AlN, complex of a magnesium atom occupying an aluminum lattice site and a carbon atom occupying a nitrogen lattice site, charge +1, spin 1/2, about C1 symmetry, nucleus: Al with 4 N at 1.87 to 1.96 Å, 2.91 Å from the atom with the most spin / DD-PBE0 on HSE06 geometries (remark: this charge is never the stable one; the isotropic part lacks core polarization) / isotropic ²⁷Al HFCC: 38.9 MHz / ²⁷Al dipolar hyperfine coupling b (A_∥ = a_iso + 2b): 3.81 MHz
alpha-Al2O3 (space group R-3c), Cl on O's site next to Ga on Al's site, charge +2, spin 1/2, about C1 symmetry, nucleus: Al with 6 O at 1.83 to 1.98 Å, 1.94 Å from the atom with the most spin / DFT-HSE06 (remark: the isotropic part lacks core polarization) / isotropic ²⁷Al HFCC: -13.0 MHz / ²⁷Al dipolar hyperfine coupling b (A_∥ = a_iso + 2b): 0.83 MHz